Formula & Space group & System & Method & Transverse strain (perpendicular to the load and to [1-10], at 1% tensile strain) [%] & Transverse strain (perpendicular to the load and to [1-10], at 2.5% tensile strain) [%] & Transverse strain (perpendicular to the load and to [1-10], at 5% tensile strain) [%] & Transverse strain (perpendicular to the load and to [1-10], at 7.5% tensile strain) [%] & Transverse strain (perpendicular to the load and to [1-10], at 10% tensile strain) [%] & Transverse strain (perpendicular to the load and to [1-10], at 12.5% tensile strain) [%] \\
\hline
Si & Fd-3m, No. 227 & ordered alloy with Sn substituting for 1 of 32 Si atoms, neutral Si$_{31}$Sn supercell, space group I-43m, uniaxial tension along [111], all other stress components relaxed & r²SCAN & -0.2 & -0.4 & -0.7 & -1.0 & -1.2 & -1.4 \\